Calculated properties

- 4H-SiC, In-for-Si substitution, 4H, hexagonal silicon site, -1 charge state, electron-phonon scattering neglected, isotropic average: r2SCAN + T-matrix and Boltzmann transport (remark: this method missed its lab check on dopants that give free carriers; the defect's scattering is probably a little low) κph (T = 300 K, n_def = 1 × 10¹⁷ cm⁻³) 423 W/m-K, phononic thermal conductivity at room temperature with 1 × 10¹⁸ defects per cubic centimeter 393 W/m-K, phonon contribution to the thermal conductivity at room temperature with 1 × 10¹⁹ defects per cm³ 307 W/m-K, lattice contribution to the thermal conductivity at room temperature with 1 × 10²⁰ defects per cm³ 167 W/m-K